formula	symmetry	case	theory	remark	result
GeSi3	R3m	-1% biaxial strain in the (0001) plane	HSE03	-	theoretical band gap 0.9 eV
PbSiCSn	R3m	on the lattice of GeSiCSn	rev-vdW-DF2	-	density of states N(E) averaged over approximately E_F ± 0.2 eV 0.342 states/eV per atom; average electron speed at the Fermi level 9.069 10⁵ m/s
HgGa2S4 (mercury thiogallate)	Aem2	-	r2SCAN	doubtful	directionally averaged hole effective mass (harmonic mean) 0.934 m0
BaNi2Nb2O9	Cmc2_1	-	PBE+U	-	ΔE_f -2.3 eV atom⁻¹
MoReS4	-	2D form, +1% biaxial strain in its plane	LDA	-	nearest-neighbor distance averaged over all atoms 2.367 Å; thickness between the outermost atoms 3.250 Å; minimum first-shell distance around Mo 2.379 Å; longest Mo–neighbour distance in the first coordination sphere 2.431 Å
layered perovskite Sr2RuO4	I4/mmm	-2.4% biaxial strain in the (001) plane	PBE	doubtful	E_strain 17.64 meV atom⁻¹
In2Al4N3Sb3	P3m1	-	r2SCAN+rVV10	-	density of states N(E) averaged over approximately E_F ± 0.4 eV 0.260 states/eV per atom
L12 Pt3In	Pm-3m	-	PET-MAD-S 1.6 (machine-learned potential)	-	arithmetic mean of the Voigt and Reuss shear moduli 63.84 GPa; VRH-averaged elastic modulus E 171.1 GPa; stiffness matrix element C11 241.4 GPa; stiffness matrix element C12 147.0 GPa; stiffness matrix element C44 78.15 GPa; Poisson's ratio (Voigt–Reuss–Hill average) 0.340
CsGeI2Br	Pmmm	-1% biaxial strain in the (001) plane	PBE	doubtful	effective mass of electrons 0.20 m0
RbKMg2F6	Fm-3m	-	PBE	doubtful	directionally averaged hole effective mass (harmonic mean) 2.655 m0
Cd2SnS2Se	Imm2	on the lattice of Zn2SnS2Se	PBEsol	-	nearest-neighbor distance averaged over all atoms 2.620 Å; average Cd-site bond length (6 nearest neighbors) 2.655 Å
MgZn3O4	P3m1	-	PBEsol	-	ΔE_f -1.8 eV atom⁻¹
HgZnS2	P6_3mc	at 1.5 GPa	HSE06@PBE	-	theoretical band gap 1.4 eV
GeSi2	C2/c	-2.4% biaxial strain in the (001) plane	PBE	-	cell parameter a 11.47 Å; unit cell dimension b 6.625 Å; unit-cell parameter c 7.565 Å; crystal density 3.451 g/cm³; nearest-neighbor distance averaged over all atoms 2.343 Å; minimum first-shell distance around Si 2.320 Å
Hg2In	I4/mmm	-	WC	-	density of states N(E) averaged over approximately E_F ± 0.2 eV 0.349 states/eV per atom; average electron speed at the Fermi level 13.08 10⁵ m/s
AgCu4NiSn2	R3m	at 4 GPa	PET-OMat-S (machine-learned potential)	-	average volume per atom 15 Å³/atom